First-principles data

r2SCAN+rVV10 predicts that the etch step *Si + *NH2 + HCl(g) → *Si-Cl + NH3(g) (HCl turning NH2 into NH3; once the site has reacted with 2 HCl) on pristine (0001) facet of β-phase Si3N4 (cell area 1.50 nm²) (remark: the surface is metastable, as it has a lower form) has a Hirshfeld partial charge on the reacting chlorine in the transition state of 0.18 e, a Hirshfeld partial charge on the reacting hydrogen in the transition state of 0.12 e, an E_HOMO of the reacted slab (E_vac = 0, any gas product removed) of -6.42 eV, an E_LUMO − E_vac of the slab (after the step, any gaseous product desorbed) of -4.17 eV and a shift in the out-of-plane dipole per cell relative to the pre-step surface (positive toward vacuum, after reaction and loss of any volatile product) of -0.28 e Å.